First-principles data

Crystal & Space group & Case & Theory & Remark & Result \\
\hline
tetragonal MgZn3Zr4Bi4 & I4mm, #107 & - & PET-OMAD-S (machine-learned potential) & - & energy of formation -0.30 eV/atom \\
orthorhombic CdPbSTe & Pmm2, #25 & - & MS0 & - & volume 29.8 Å³/atom \\
RhCoP & P4/nmm & - & r2SCAN meta-GGA & - & energy of formation -0.61 eV/atom \\
monoclinic RbKAuAs & P21/m, #11 & - & GGA-PBEsol & doubtful & mean electronic relative permittivity 7.308; long-wavelength refractive index (mean over directions) 2.703 \\
hexagonal Ti4C2GeZn & P-6m2, #187 & - & GGA-PBEsol & - & phonon-limited resistivity at 300 K 22.7 μΩ cm \\
monoclinic SrGa2O4 & P21/m, #11 & - & SevenNet-0 (machine-learned potential) & - & lowest optical phonon at the zone centre (negative if imaginary) 86.70 cm⁻¹ \\
tetragonal LiNaAl2S4 & I-4, #82 & - & GGA-PBEsol & - & elastic constant C33 38.33 GPa; elastic constant C44 25.94 GPa; Poisson's ratio (Hill average) 0.336; longitudinal speed of sound in a polycrystal 5.415 km/s; transverse speed of sound in a polycrystal 2.692 km/s; elastic Debye temperature 325.4 K \\
hexagonal Pd5Mg & P-62m, #189 & - & r2SCAN meta-GGA & - & density 10.18 g/cm³; mean distance to the nearest neighbour 2.771 Å; lattice constant a 4.812 Å; lattice constant c 4.525 Å; mean distance from the Mg site to its 12 nearest neighbours 2.779 Å \\
orthorhombic Ni2Al & Cmc21, #36 & - & r²SCAN+rVV10 & - & energy of formation -0.30 eV/atom \\
trigonal RbHgGaF6 & P312, #149 & - & WC & doubtful: it includes the strain energy of another functional's geometry & energy of formation -2.29 eV/atom \\
tetragonal SrMgZnGa2 & I-4m2, #119 & (110) biaxial strain, ε = +1.5% & vdW-DF-cx & without LO-TO splitting & top optical phonon 250 cm-1 \\
monoclinic Ba2BiBr & C2/m, #12 & - & r2SCAN meta-GGA & - & density 5.356 g/cm³; mean distance to the nearest neighbour 3.496 Å; mean distance from Bi to its 6 nearest neighbours 3.466 Å \\